First-principles data

* zinc-blende BP (F-43m), Mn on B's site: DD-RSH-CAM (remark: less sure for a partly filled d or f shell; this method missed its lab check) charge-state transition level (0/+) referenced to the VBM 0.25 eV, donor ionization energy (0/+) 1.70 eV, acceptor ionization energy (-/0) 1.53 eV, charge-state transition level (-/0) under the CBM 0.43 eV
* gas-phase reaction AuMe3(NCMe) → AuMe3 + MeCN, NCMe: acetonitrile: a collision-limit estimate on ωB97M(2)//PBE0-D3(BJ) (remark: not checked against measurements) log10 of an upper bound on the high-pressure rate constant in s⁻¹ at 200 °C 7.7, log10 of an upper bound on the high-pressure rate constant in s⁻¹ at 300 °C 9.5, log10 of an upper bound on the high-pressure rate constant in s⁻¹ at 400 °C 10.7
* bare Mo(110), O atom (bonded to H and C, and to Mo of the surface) of intact adsorbed 2,2,6,6-tetramethyl-3,5-heptanedione (enol), coverage 0.65 per nm²: PBEsol ΔSCF on r2SCAN+rVV10 geometries (remark: not checked against measurements) core-level O 1s binding-energy shift (relative to O bonded to H and C in gaseous Hthd, after adding the adsorbate-free surface's work function) 0.01 eV
* amorphous In-Zn oxide (In:Zn = 2:1), Zn atom (neighbours O at 1.89, 1.89, 1.91 and 2.47 Å; nearest metal Zn at 3.02 Å), defect-free, quenched sample 3: DFT (r2SCAN) (remark: not checked against measurements; a learned potential made the glass) ΔE_B(Zn 1s, initial state) with respect to the pristine-film Zn average 0.62 eV
* bixbyite In2O3 (Ia-3, no. 206), interstitial fluorine neighboring a hafnium dopant on an indium site (F_i–Hf_In), charge +1, spin 1/2, on the In site with 6 O at a mean 2.19 Å, about C1 symmetry, nucleus: Hf with 1 F at 2.07 Å and 6 O at 2.07 to 2.17 Å, part of the defect, 2.12 Å from the atom with the most spin: r2SCAN on HSE06 geometries (remark: a lower, rearranged state exists; the isotropic part lacks core polarization) isotropic hyperfine coupling constant of ¹⁷⁷Hf -15.3 MHz, dipolar ¹⁷⁷Hf hyperfine coupling constant T (A∥ = a_iso + 2T) 0.49 MHz
* β-Si3N4(0001) with 6.0 NH2 and 6.0 NH per nm², band of the twist of CH2 bonded to C and Ru (mixed with the rock of CH2 bonded to C and Ru; the higher in wavenumber of 2 such; one mode per cell) at the reacting site after the step Ru(dmbd)(CO)3 → Ru(dmbd)(CO)2* + CO (dmbd = 2,3-dimethylbutadiene), 1.5 nm² cell: r2SCAN+rVV10 (remark: such values missed their lab check in r2SCAN+rVV10; the product may have lower forms) ω_harm 841 1/cm, harmonic frequency with H replaced by D 620 1/cm
* zinc blende Al0.75Sc0.25N with C on 2.08% of the anion sites and O on 2.08% of the anion sites, stress-free, one quasi-random Al36Sc12CN46O cell: DFT (r2SCAN) (remark: not checked against measurements) relative energy with respect to the wurtzite phase 106.0 meV per formula unit
* hydroxylated MgO(111), with 13.1 bridging OH per nm², Cl atom (bonded to Si; accepting 2 H bonds from O; Cl-Si 2.39 Å) of intact adsorbed SiH2Cl2, coverage 1.09 per nm²: r2SCAN ΔSCF on r2SCAN+rVV10 geometries (remark: its lab check passed, but had no case like this; at best metastable, as a reacted form is lower; a bond of the surface opens) Cl 2p3/2 core-level binding energy (CLBE, from the surface's pre-adsorption vacuum level, aligned to one measured peak) 201.04 eV
* Si32C16O48H32 model of organosilicate glass (SiCOH) in which one bridge in four is CH2, reaction Si-C + H2S → Si-SH + H-C of one molecule with one Si-C bond, pre-reactive complex, single site picked for low TS energy, d(Si–C) = 1.85 Å, attacked Si coordination 2 O + 2 C, leaving C coordination 2 H + 2 Si, angles to the bond at C = 106°, 111°, 114°: r2SCAN+rVV10 (remark: the glass is a bond-switching model) r(Si_attacked–C_leaving) 1.85 Å, Si–S distance (attacked atom to the molecule's S) 3.84 Å, separation between the incoming molecule's S and the transferred H 1.35 Å, r(leaving C···transferred H) 3.16 Å
* extra nickel atom in porous organosilicate glass (SiCOH) with a 2:3 methyl-to-Si ratio, Fermi level in the centre of the gap: DD-PBE0 on r2SCAN geometries (remark: not checked against measurements; the glass is a bond-switching model; a higher charge may be more stable) equilibrium charge state 1 e
* one Pd adatom at the triangular-microfaceted B step of the Cu(111) surface: transition-state theory on PBEsol with r2SCAN+rVV10's prefactor (remark: the same calculation in r2SCAN+rVV10 missed its lab check on barriers) Γ_edge per path for hops along the step foot at 25 °C 220000 s⁻¹, Γ_edge per path for hops along the step foot at 100 °C 5.4e+06 s⁻¹, Γ_edge per path for hops along the step foot at 250 °C 2.1e+08 s⁻¹, Γ_edge per path for hops along the step foot at 400 °C 1.6e+09 s⁻¹
* cubic Y2O3 (Ia-3), Bi on Y's site, charge -2, on the Y site with 6 O at 2.25 to 2.33 Å, atom: O with 3 Y at 2.15 to 2.26 Å and 1 Bi at 2.46 Å, 2.5 Å from the defect: PBEsol ΔSCF on r2SCAN geometries (remark: such values missed their lab check) O 1s core-level shift (CLS) referenced to the ideal bulk crystal -0.94 eV